InGaZnO₄ (amorphous), O atom (bonded to 2 In and 1 Zn; 3.47 Å from the defect) at an O vacancy (charge +2; the missing O was bonded to 1 In, 1 Ga and 1 Zn; nearest metals In at 2.1 Å, Ga at 2.3 Å, Zn at 2.4 Å, In at 3.0 Å and In at 3.4 Å)
functional: r²SCAN
remark: not checked against measurements; a learned potential made the glass; without the cell's charged background, about 0.2 eV higher per unit of positive charge; with the core hole its sign may differ
initial-state O 1s core-level shift (CLS) from the mean O binding energy in the defect-free film: -0.13 eV
initial-state oxygen 1s core-electron binding energy minus that of the same atom without the defect: 0.33 eV